HISS gives extra N atom at an interstitial site near the amorphous Al2O3/amorphous InGaZn4O7 interface (1.7 Å deep in a-InGaZn4O7 from interface 1, 1 Al + 2 O bonded in charge state +3, 1 O + 3 Zn bonded in charge state -1) (remark: one site in one model; the glass itself may hold the carrier; the same calculation in HSE06 missed its lab check) a thermodynamic charge-state transition energy (0/-1) measured from the valence band top of amorphous InGaZn4O7 of 3.28 eV.

r²SCAN gives carbon substituting for oxygen together with added hydrogen near the amorphous HfO2/amorphous InGaZn4O7 interface (depth in a-HfO2 = 0.2 Å, relative to interface 1) (remark: one site in one model; one charge is only metastable; the passivant doesn't stay bonded at the defect; includes a wider rearrangement of the stack; the same calculation in HSE06 missed its lab check) a thermodynamic charge-state transition energy (+5/+4) measured from the valence band top of amorphous InGaZn4O7 of 2.94 eV.